orthorhombic BaPdSi2 (Pmmn) by r2SCAN -> net spin moment 0.00 μ_B/atom
hexagonal NaRh6As4 (P-6m2) by r2SCAN -> net spin moment 0.00 μ_B/atom